DFT results

compound  space group  system  theory  defect formation enthalpy at mid-gap EF under the growth conditions most favourable to the defect [eV]
YTlTeSe  No. 166  interstitial H  the study of a defect (r2SCAN+rVV10, against HSE06's band edges)  1.01